Computed values

At the rev-vdW-DF2 level, CH₃CH₂O adsorbed on the MeCp-precovered Ru(0001) surface (1.9 MeCp/nm²) (1.59 nm² cell) shows a nearest surface Ru distance from adsorbate O of 2.16 Å, a longest C-H bond length in the adsorbate of 1.11 Å, a C–C bond length in the adsorbate of 1.52 Å and a length of the C–O bond in the adsorbed state of 1.43 Å.